[MACE-MPA-0+D3(BJ) (machine-learned potential)] Sr2AuBiO6 [C2/m], +1.6% biaxial strain in the (010) plane: cell volume per atom = 15.6 Å3/atom
[DFT-PBEsol] NaLiSn2F6 [R3]: mh* (harmonic average over directions) = 2.691 m0, Hill shear modulus = 7.01 GPa, E_Hill = 18.57 GPa, elastic constant C11 = 41.35 GPa, elastic constant C12 = 25.61 GPa
[DFT-HSE06] monoclinic Al₂Hf₂O₇ [C2/m] (remark: without LO-TO splitting): highest-frequency Γ mode without LO–TO splitting = 926 cm⁻¹
[optB86b-vdW] orthorhombic PtCoGeSi [Pmn2₁]: cell volume per atom = 14.2 Å3/atom
[DFT-r2SCAN] hexagonal La₂YScO₆ [P-6m2]: cell volume per atom = 19.7 Å3/atom
[DFT-PBEsol] tetragonal MgZnSe₂ [I-42d]: bulk modulus B = 56 GPa
[DFT-HSE06] monoclinic BeCd₃Te₃S [Cm]: calculated band gap Eg = 1.84 eV
[DFT-PBEsol] tetragonal Na₅PS [P4/mmm]: effective mass of electrons = 0.13 m0
[AM05] cubic MoZn₆ [Fm-3m]: electronic DOS in a window of about ±0.2 eV centered on the Fermi energy = 0.731 states/eV per atom
[DFT-HSE06] NiAs-type aluminum arsenide [P6₃/mmc], -1% uniaxial strain parallel to [0001]: electronic DOS in a window of about ±0.2 eV centered on the Fermi energy = 0.130 states/eV per atom, strain energy = 0.630 meV atom⁻¹, uniaxial stress (tension positive) = -1.265 GPa
[DFT-r2SCAN] tetragonal GaBF₄ [I-42m]: formation enthalpy = -2.61 eV atom⁻¹
[PET-MAD-S 1.6 (machine-learned potential)] MgTiAuAg [F-43m]: Hill shear modulus = 33.42 GPa, E_Hill = 89.46 GPa, elastic constant C11 = 110.7 GPa, elastic constant C12 = 83.15 GPa, elastic constant C44 = 59.61 GPa, Poisson's ratio from the Hill-averaged bulk and shear moduli = 0.339
[DFT-HSE06] tetragonal FrScO₂ [I-42d]: cell volume per atom = 21.5 Å3/atom
[DFT-r2SCAN] orthorhombic gallium monoxide [Imm2]: length of lattice vector a = 3.082 angstrom, b-axis length = 8.151 angstrom, length of lattice vector c = 4.870 angstrom, D_calc = 4.653 g/cm³, average nearest-neighbor distance = 1.891 angstrom, shortest O–neighbor distance in the first coordination shell = 1.891 angstrom
[DFT-r2SCAN] HfGaAl2 [P4/mmm]: cell volume per atom = 16.6 Å3/atom
[TASK] CaAgInSe3 [Cm] (remark: doubtful): mh* (harmonic average over directions) = 0.854 m0